Task: estimate the r2SCAN+rVV10 result for the (10-10) surface of Cr4Mo3V2 in P-3m1, no. 164 (10.9 Å film).
Answer: density of states within about 0.2 eV of the Fermi energy 0.679 states/eV per atom

Q: What does r2SCAN meta-GGA give for the (100) surface of V5TaC4 in C2/m, no. 12 (6.1 Å film)?
A: The density of states within about 0.2 eV of the Fermi energy is 0.993 states/eV per atom.

Q: What does WC give for the (11-20) surface of RhRb2F6 in P-3m1, no. 164 (8.8 Å film)?
A: The density of states within about 0.2 eV of the Fermi energy is 0.800 states/eV per atom, the spin polarization around the Fermi energy is -95.85 % and the largest local spin magnetic moment μ_spin is 0.713 Bohr magnetons.

Task: estimate the r2SCAN meta-GGA result for the (110) surface of MoTaHf2Si2 in Pmc2_1, no. 26 (9.7 Å film).
Answer: density of states within about 0.2 eV of the Fermi energy 0.584 states/eV per atom

Task: estimate the rMS-RPBEl result for the (110) surface of MgBa in P4/mmm, no. 123 (12.2 Å film).
Answer: density of states within about 0.2 eV of the Fermi energy 1.037 states/eV per atom

Task: estimate the DFT (PBEsol) result for the (110) surface of Mo2TaTi in P4mm, no. 99 (4.4 Å film).
Answer: density of states within about 0.2 eV of the Fermi energy 1.609 states/eV per atom

Task: estimate the DFT (PBEsol) result for the (101) surface of PdRh4Ta5 in P4/mmm, no. 123 (11.2 Å film).
Answer: density of states within about 0.2 eV of the Fermi energy 0.833 states/eV per atom

Q: What does EV93 give for the (10-10) surface of AuZr3Hf3Sb2 in P-62m, no. 189 (20.0 Å film)?
A: The density of states within about 0.2 eV of the Fermi energy is 0.878 states/eV per atom.

Q: What does EV93 give for the (010) surface of ZnHf5 in Cmmm, no. 65 (19.4 Å film)?
A: The density of states within about 0.2 eV of the Fermi energy is 1.190 states/eV per atom.

Q: What does r2SCAN+SOC give for the (110) surface of BaCu4P2 in C2/m (3.8 Å film)?
A: The density of states within about 0.2 eV of the Fermi energy is 0.237 states/eV per atom.

Task: estimate the r2SCAN+SOC result for a (0001) film of Pt2Au (about 14 Å thick ({111} on the underlying cubic axes), with Ir for the outermost Pt).
Answer: density of states within about 0.2 eV of the Fermi energy 1.409 states/eV per atom

Q: What does HSE06 hybrid DFT give for the (100) surface of NbFeGe in Pnma (12.5 Å film)?
A: The density of states within about 0.2 eV of the Fermi energy is 0.553 states/eV per atom.

Q: What does rev-vdW-DF2 give for the (10-10) surface of La4AsTe3 in R-3m, no. 166 (3.8 Å film)?
A: The density of states within about 0.2 eV of the Fermi energy is 1.059 states/eV per atom.

Task: estimate the r2SCAN meta-GGA result for a film with its surfaces parallel to the (0001) planes of Sn3Ni2 (about 11 Å thick, with Pd for the outermost Ni).
Answer: density of states within about 0.2 eV of the Fermi energy 0.502 states/eV per atom

Task: estimate the DFT (PBEsol) result for the (100) surface of VNb5 in C2/m, no. 12 (4.8 Å film).
Answer: density of states within about 0.2 eV of the Fermi energy 0.770 states/eV per atom

Q: What does DFT (PBEsol) give for the (001) surface of NiPt5Fe6 in Immm, no. 71 (5.6 Å film)?
A: The density of states within about 0.2 eV of the Fermi energy is 0.961 states/eV per atom, the spin polarization around the Fermi energy is -50.46 % and the largest local spin magnetic moment μ_spin is 3.099 Bohr magnetons.

Q: What does DFT-LDA give for a sheet of Hf2TaS3Te3 in Cm (1 layer)?
A: The density of states within about 0.2 eV of the Fermi energy is 0.406 states/eV per atom.

Q: What does HSE06 hybrid DFT give for Nb2TiGe6 in C222, no. 21?
A: The density of states within about 0.2 eV of the Fermi energy is 0.224 states/eV per atom.

Task: estimate the DFT-LDA result for the (101) surface of BaFe2Si2 in I4/mmm (7.6 Å film).
Answer: density of states within about 0.2 eV of the Fermi energy 1.048 states/eV per atom, spin polarization around the Fermi energy -29.23 % and largest local spin magnetic moment μ_spin 1.820 Bohr magnetons

Task: estimate the HSE06 hybrid DFT result for the (11-20) surface of Ni2CoTi2Si4 in P3m1, no. 156 (3.8 Å film).
Answer: density of states within about 0.2 eV of the Fermi energy 0.415 states/eV per atom

Q: What does HSE06 hybrid DFT give for the (100) surface of BiInMg2 in Pmmn, no. 59 (8.0 Å film) (remark: doubtful)?
A: The density of states within about 0.2 eV of the Fermi energy is 0.352 states/eV per atom.

Task: estimate the MVS result for the (100) surface of InAu4Pd in C2/m, no. 12 (13.0 Å film).
Answer: density of states within about 0.2 eV of the Fermi energy 0.335 states/eV per atom

Task: estimate the TM result for the (0001) surface of Cu3Pt in P6_3/mmc, no. 194 (4.2 Å film) (remark: doubtful).
Answer: density of states within about 0.2 eV of the Fermi energy 0.456 states/eV per atom

Q: What does optB88-vdW give for the (100) surface of ordered In0.25Ga0.75 in I4/mmm, no. 139 (4.1 Å film) (remark: doubtful)?
A: The density of states within about 0.2 eV of the Fermi energy is 0.405 states/eV per atom.